(010) orthorhombic Co5CuAl6 surface (Cmmm), 12.1 Å thick film
functional: r2SCAN
remark: doubtful: it includes the strain energy of another functional's geometry
surface energy: 2.23 J/m2

(001) tetragonal BaPt4In6 surface (I-42m), 10.0 Å thick film
functional: HSE12
computed band gap: 0.00 eV